DFT results

Formula, Symmetry, Case, Functional, Remark, Result
gas-phase reaction GeCl3(OSiH3) → GeCl3 + OSiH3, -, -, ωB97M(2)//PBE0-D3(BJ), not checked against measurements, bond dissociation enthalpy at 298 K 433.2 kJ/mol
rhombohedral lanthanum aluminate, -, "diffusion of O-site N via O vacancies, path: the lowest for long-range travel, charge +1", DFT (r2SCAN), "rough, as the host's stress is far from linear; a rival form or path lies close; an unconfirmed saddle; not checked against measurements", "migration barrier at a hydrostatic volumetric strain of -1.5% 1.327 eV; migration barrier at a hydrostatic volumetric strain of +1.5% 1.183 eV; activation energy for migration under +2% biaxial strain in the (001) plane 1.066 eV; migration energy at -1% strain under uniaxial stress along [100], most favorable orientation 1.289 eV"
a-GaZnO (Ga:Zn = 1:1), -, "O atom (bonded to 2 Ga and 1 Zn; to 2 Ga and 2 Zn without the defect; 2.39 Å from the defect) at interstitial H (charge -1; as a hydroxyl; nearest metals Ga at 2.4 Å, Zn at 2.4 Å, Zn at 2.7 Å, Zn at 3.1 Å and Zn at 3.2 Å)", LAK on r2SCAN geometries, "such values missed their lab check; a learned potential made the glass; metals trap two of the electrons, and in HSE06 such forms are almost never as stable as charge +1; includes a lasting rearrangement of the glass", ¹⁷O C_Q -3.76 MHz
NH3 adsorbed on Ru(0001) precovered with 0.6 cymene per nm², -, "1.59 nm² cell, cymene: p-cymene", RPBE//rev-vdW-DF2, the same calculation in rev-vdW-DF2 missed its lab check on clean surfaces, chemisorption or physisorption energy (negative if bound) -0.48 eV
polar orthorhombic (Pca21) HfO2 with Nd on 18.8% of the cation sites and compensating vacancies on 4.69% of the O sites, -, "stress-free, one quasi-random Hf26Nd6O61 cell, single domain, axis 1 the long one and 3 along the polarization as counted from fluorite", DFT (r2SCAN), not checked against measurements; the polar phase is strongly distorted, piezoelectric modulus e33 -0.73 C m⁻²; piezoelectric modulus e31 -1.05 C m⁻²; piezoelectric modulus e32 -0.65 C m⁻²; piezoelectric modulus e15 0.09 C m⁻²; piezoelectric modulus e24 0.40 C m⁻²
Be + As system (two neutral atoms in free space), -, "lowest electronic state found, positive if the As end is positive", scalar-relativistic r2SCAN, -, dipole moment function μ(R) at R = 0.1 Å 2.84 D; dipole moment function μ(R) at R = 0.125 Å 2.61 D; dipole moment function μ(R) at R = 0.15 Å 2.15 D; dipole moment function μ(R) at R = 0.2 Å 2.59 D; dipole moment function μ(R) at R = 0.25 Å 3.32 D; dipole moment function μ(R) at R = 0.3 Å 3.74 D
surface Si vacancy on Si-terminated CaSi2(0001) (R-3m phase), -, "ideal cut, lowest-energy termination", RPBE, not checked against measurements; this ideal face wouldn't be stable in equilibrium, "effective formation energy (stoichiometric bulk reference, 300 °C) 1.07 eV"
β-silicon nitride, -, "N monovacancy paired with a substitutional Mg impurity at the Si site, charge -2, spin 1/2, on the N site with 3 Si at a mean 1.73 Å, about Cs symmetry, nucleus: N with 3 Si at 1.72 to 1.78 Å, 1.78 Å from the atom with the most spin, mean of 2 alike", DD-PBE0 on HSE06 geometries, -, a_iso(¹⁴N) 19.0 MHz; nitrogen-14 anisotropic hyperfine parameter (A∥ − a)/2 2.08 MHz; e²Qq/h (¹⁴N) -2.29 MHz; site spin magnetisation (Voronoi-cell integration) 0.044 electrons
monoclinic hafnium oxide, -, "substitutional Ti impurity at the Hf site, charge +1, spin 1/2, about C1 symmetry, nucleus: O with 1 Ti at 2.07 Å and 2 Hf at 2.23 to 2.27 Å, with the most spin", hybrid DFT (HSE06), -, smallest-magnitude principal value of the ¹⁷O hyperfine tensor 72.8 MHz; intermediate-magnitude principal value of the ¹⁷O hyperfine tensor 74.5 MHz; principal component of A(¹⁷O) with the largest absolute value -293 MHz; core spin-polarisation contribution to A_iso(¹⁷O) 105 MHz
"Cl⁻/SnCl4(thf) DEA channel (gas phase, SnCl3(thf) as the neutral fragment)", -, thf: tetrahydrofuran, ωB97M-V//ωB97X-D3(BJ), not checked against measurements, minimum energy thermochemically required for the reaction at 0 K -0.11 eV
TiC(001)/P4mm-BaTiO3(001)/TiC(001) capacitor under short-circuit boundary conditions, -, "16 cation planes thick, ending in TiO2 below and BaO above, rock-salt TiC strained to fit the film, abrupt single-domain model, polarized toward the top interface", r2SCAN+rVV10, not checked against measurements; the electrode is strained by up to 8.2%, zero-field P⊥ of the film-center structure 29.9 μC cm⁻²; mid-film electric displacement 29.3 μC cm⁻²; out-of-plane strain at the film center relative to bulk with the same in-plane lattice parameters -0.4 %
H2 on θ-TaN(0001) carrying a complete NH overlayer in the lattice sites of the next N layer, -, "coverage 1.12 per nm², intact", rev-vdW-DF2, not checked against measurements; an idealized termination, "E_slab+ads − E_slab − E_ads,free -0.06 eV"
gas-phase reaction Ag(hfac)(PMe3) → Ag(hfac) + PMe3, -, hfac: hexafluoroacetylacetonato, PBE0-D3(BJ), -, "length of the Ag-P bond to the dissociating ligand before dissociation 2.317 angstrom; total Mayer-Wiberg bond order to the leaving ligand 0.54; relaxed force constant of the cleaved bond, before cleavage 134 N/m; Bader charge of the leaving ligand in the reactant 0.34 e; electronic dissociation energy to unrelaxed fragments 193 kJ/mol"
the reaction Ta(N(CH3)2)5* → Ta(N(CH3)2)4* + N(CH3)2* on Si-terminated TaSi2(10-12), -, -, harmonic transition-state theory on RPBE//rev-vdW-DF2, -, "log10 kb (s⁻¹ per site, unit coverages) at 300 °C -4.2; log10 γ at 300 °C, γ = reaction probability per gas-surface collision -24.4"
CH3C adlayer on the W(110) surface, -, 1.14 nm² cell, optB88-vdW//rev-vdW-DF2, -, "ΔEf per adsorbate at 0.9 nm^-2 vs. CH4(g) and H2(g), mean 0.48 eV; ΔEf per adsorbate at 3.5 nm^-2 vs. CH4(g) and H2(g), mean 0.40 eV; ΔEf per adsorbate at 5.3 nm^-2 vs. CH4(g) and H2(g), mean 0.63 eV; ΔEf per adsorbate at 7.0 nm^-2 vs. CH4(g) and H2(g), mean 0.70 eV; ΔEf per adsorbate at 8.8 nm^-2 vs. CH4(g) and H2(g), mean 0.91 eV; ΔEf per adsorbate at 9.7 nm^-2 vs. CH4(g) and H2(g), mean 1.09 eV"
"Si–O bond-breaking reaction in the etching of SiO2 by aqueous OH⁻ with N(CH3)4⁺, modeled by the Si(OH)2F-OSiH3 cluster", -, "3 further explicit waters, etchant at 1 mol/L, its parts already together, associative path", B3LYP-D4/C-PCM, this method missed its lab check, Gibbs free energy increase at 25 °C between the two points that define the ωB97M-V barrier 66.0 kJ/mol
argutite (germanium dioxide), -, "O monovacancy, charge +1, spin 1/2, about C2v symmetry, nucleus: Ge with 5 O at 1.82 to 1.90 Å, with the most spin, mean of 2 alike", r2SCAN on HSE06 geometries, this charge is never the stable one; the isotropic part lacks core polarization, ⁷³Ge isotropic HF parameter a -188 MHz; ⁷³Ge dipolar hyperfine constant T (A∥ = a_iso + 2T) -6.35 MHz
self-adatom on the (100) surface of face-centered cubic aluminum, -, "in a larger cell of 175 sites, ideal cut", DFT (PBEsol), the same calculation in r2SCAN missed its lab check, migration activation energy 0.40 eV
YAl3N4, "Cm, No. 8", "substitutional S impurity at the N site, an ordered alloy, on the 2a site with 4 Al neighbours at a mean 2.02 Å", DD-RSH-CAM, -, nearest-neighbor S-Al distance (charge state +1) 2.33 angstrom; magnitude of the S displacement from its lattice site for defect charge +1 0.07 angstrom
wurtzite AlN doped with 33.3% In on the cation sites, -, "(0001) film at +2% biaxial strain, one quasi-random Al32In16N48 cell, single domain", DFT (LDA), not checked against measurements, C11 296 GPa; C12 108 GPa; C13 103 GPa; C33 286 GPa; C44 90 GPa
gaseous Mn(EtCp)2, -, name: bis(ethylcyclopentadienyl)manganese, PBE0-D3(BJ)//ωB97X-D3(BJ), a ground state's spin is unsure, IP_vert 5.63 eV; IP_ad 5.63 eV
methylated amorphous SiO2 with 2.8 Si-CH3/nm² and 1.4 OH/nm² (model of SiOCH), -, "reaction Ru(dmbd)(CO)3 → Ru(dmbd)(CO)2* + CO (Ru(dmbd)(CO)3 = tricarbonyl(2,3-dimethylbutadiene)ruthenium) at a full inhibitor layer of acetic acid (bound by AcOH + OH* → C2H3O2* + H2O; 0.7 per nm²), 1.45 nm² cell, gas at 10 Pa", transition-state theory on ωB97M-V//r2SCAN+rVV10, not checked against measurements; an unconfirmed saddle; one patch of a glass that a learned potential made; the slab may have a lower form; with estimated vibrations, kB T² d ln k/dT for the reaction from the adsorbed state at 250 °C 1.49 eV; log10 of the forward rate constant from the adsorbed state (s⁻¹) at 250 °C -1.4; log10 of the reverse rate constant in s⁻¹ at 250 °C 9.9; log10 of the reaction probability per surface collision at 250 °C -14.4
gaseous ScCl2I⁻, -, "doublet, anion of: dichloroiodoscandium", ωB97X-D3(BJ), -, centre-to-ligand Sc–Cl distance 2.387 angstrom; distance between Sc and I 2.750 angstrom; θ_Cl-Sc-Cl 120 °; bond angle ∠(Cl–Sc–I) 120 °
diamond cubic silicon, -, "substitutional Cd impurity, charge -1, spin 1/2, about Cs symmetry, nucleus: Si with 4 Si at 2.36 Å, 5.84 Å from the atom with the most spin, mean of 2 alike", hybrid DFT (HSE06), sensitive to the k-mesh; the isotropic part lacks core polarization, weakest principal silicon-29 hyperfine coupling -5.74 MHz; middle principal silicon-29 HFC value by magnitude -6.06 MHz; ²⁹Si principal hyperfine coupling constant of largest magnitude -11.7 MHz